Computed values

Task: estimate the r2SCAN result for Sr3Cr2W2O12 (space group P-4m2).
Answer: net magnetization 0.00 Bohr magnetons per atom

Task: estimate the r2SCAN+rVV10 result for ScI3 (space group R-3).
Answer: net magnetization 0.00 Bohr magnetons per atom

Task: estimate the r2SCAN+U+rVV10 result for Mn2(SeO3)(SeO4) (space group R3, no. 146).
Answer: net magnetization 0.00 Bohr magnetons per atom

Q: What does r2SCAN+rVV10 give for Cu2CdO4 (space group Fd-3m, no. 227)?
A: The net magnetization is 0.57 Bohr magnetons per atom.

Q: What does r2SCAN give for ScOsSi (space group Pnma, no. 62)?
A: The net magnetization is 0.00 Bohr magnetons per atom.

Task: estimate the r2SCAN result for Ca3IrO6 (space group R-3c, no. 167).
Answer: net magnetization 0.00 Bohr magnetons per atom

Task: estimate the HSEsol result for CsLuCdTe3 (space group Cmcm, no. 63).
Answer: net magnetization 0.00 Bohr magnetons per atom

Task: estimate the r2SCAN result for CdNi3O4 (space group Pm-3n, no. 223).
Answer: net magnetization 0.20 Bohr magnetons per atom